When monoclinic ordered Ta0.5Nb0.5N in C2/m, monoclinic is calculated with r2SCAN meta-GGA, the shortest N nearest-neighbour distance is 2.065 Å and the largest N–ligand distance in the first coordination shell is 2.369 Å.
We ran DFT (PBE) on monoclinic Hf2TiCrN4 in P2/m, monoclinic and found that its shortest N nearest-neighbour distance is 2.150 Å and its largest N–ligand distance in the first coordination shell is 2.234 Å.
When monoclinic InGa5N6 in Cm, monoclinic is calculated with DFT (PBE), the shortest N nearest-neighbour distance is 1.939 Å and the largest N–ligand distance in the first coordination shell is 2.154 Å.
When Ti2N2O in Cc is calculated with DFT (PBE), the shortest N nearest-neighbour distance is 1.861 Å and the largest N–ligand distance in the first coordination shell is 2.291 Å.
When monoclinic Sc5InN6 in P2/m, monoclinic is calculated with DFT (PBE), the shortest N nearest-neighbour distance is 2.217 Å and the largest N–ligand distance in the first coordination shell is 2.348 Å.
We ran DFT (PBEsol) on SnGeSi4N8 in Pm and found that its shortest N nearest-neighbour distance is 1.695 Å and its largest N–ligand distance in the first coordination shell is 2.000 Å.
We ran DFT (PBE) on ZrGeSi4N8 in Pm and found that its shortest N nearest-neighbour distance is 1.706 Å and its largest N–ligand distance in the first coordination shell is 1.901 Å.
When orthorhombic SiGeN2F2 in Cmmm, orthorhombic (under 1.5 GPa) is calculated with PBE+D3(BJ) (remark: doubtful), the shortest N nearest-neighbour distance is 1.789 Å.
When monoclinic Y2Sc2AlInN6 in P2/m, monoclinic is calculated with r2SCAN meta-GGA, the shortest N nearest-neighbour distance is 2.171 Å and the largest N–ligand distance in the first coordination shell is 2.425 Å.
When monoclinic YGaAlN3 in P21, monoclinic is calculated with DFT (PBE), the shortest N nearest-neighbour distance is 1.889 Å and the largest N–ligand distance in the first coordination shell is 2.026 Å.
When monoclinic Ge4N4OS in Cm, monoclinic is calculated with DFT-LDA, the shortest N nearest-neighbour distance is 1.817 Å and the largest N–ligand distance in the first coordination shell is 1.856 Å.
When monoclinic In2GaAl3N6 in Cm, monoclinic is calculated with DFT (PBEsol), the shortest N nearest-neighbour distance is 1.882 Å and the largest N–ligand distance in the first coordination shell is 2.160 Å.
We ran r2SCAN meta-GGA on HfNbN2 in Cm and found that its shortest N nearest-neighbour distance is 2.178 Å and its largest N–ligand distance in the first coordination shell is 2.407 Å.
We ran DFT (PBEsol) on monoclinic ordered In0.5Ga0.5N in Cm, monoclinic and found that its shortest N nearest-neighbour distance is 1.936 Å and its largest N–ligand distance in the first coordination shell is 2.193 Å.
When HfTi5N6 in C2/m is calculated with DFT (PBEsol), the shortest N nearest-neighbour distance is 2.063 Å and the largest N–ligand distance in the first coordination shell is 2.180 Å.
When monoclinic Ti6CN5 in C2/m, monoclinic is calculated with r2SCAN meta-GGA, the shortest N nearest-neighbour distance is 2.112 Å and the largest N–ligand distance in the first coordination shell is 2.177 Å.
When monoclinic Zn2BiNbN4 in Pm, monoclinic (+1.5% biaxial strain parallel to (010)) is calculated with DFT (PBEsol) (remark: doubtful), the shortest N nearest-neighbour distance is 1.812 Å.
When monoclinic B2NAs in C2/m, monoclinic is calculated with rVV10, the shortest N nearest-neighbour distance is 1.446 Å and the largest N–ligand distance in the first coordination shell is 1.534 Å.
When monoclinic Sn2GeSi3N8 in Pm, monoclinic is calculated with r2SCAN meta-GGA, the shortest N nearest-neighbour distance is 1.733 Å and the largest N–ligand distance in the first coordination shell is 2.027 Å.
We ran DFT (PBEsol) on monoclinic GaAl2B2N5 in Cm, monoclinic and found that its shortest N nearest-neighbour distance is 1.564 Å and its largest N–ligand distance in the first coordination shell is 1.913 Å.
When monoclinic Zr5TiN6 in C2/m, monoclinic is calculated with DFT (PBEsol), the shortest N nearest-neighbour distance is 2.201 Å and the largest N–ligand distance in the first coordination shell is 2.325 Å.
When monoclinic Ag2PNS4 in Cm, monoclinic is calculated with PBE+D3(BJ), the shortest N nearest-neighbour distance is 1.643 Å and the largest N–ligand distance in the first coordination shell is 1.646 Å.
We ran DFT (PBEsol) on Ge3Si3N8 in Pm and found that its shortest N nearest-neighbour distance is 1.725 Å and its largest N–ligand distance in the first coordination shell is 1.856 Å.
We ran DFT (PBEsol) on monoclinic ordered Ga0.25Al0.75N in Pm, monoclinic and found that its shortest N nearest-neighbour distance is 1.879 Å and its largest N–ligand distance in the first coordination shell is 1.956 Å.